DFT results

## BeGeN2 (space group Pna21)
r2SCAN meta-GGA results
lowest principal piezoelectric d coefficient (E ∥ polar axis): -0.5 pC/N
maximum thickness-shear electromechanical coupling coefficient k²: 0.2 %
maximum effective transverse piezoelectric coefficient e31,f: 0.24 C m⁻²
largest ratio of the squared effective piezoelectric coefficient e31,f to the absolute permittivity: 0.7 GPa

## PNCl2 (space group Pna21)
r2SCAN+rVV10 results
lowest principal piezoelectric d coefficient (E ∥ polar axis): -1.0 pC/N
maximum thickness-shear electromechanical coupling coefficient k²: 1.0 %
maximum effective transverse piezoelectric coefficient e31,f: 0.04 C m⁻²
largest ratio of the squared effective piezoelectric coefficient e31,f to the absolute permittivity: 0.0 GPa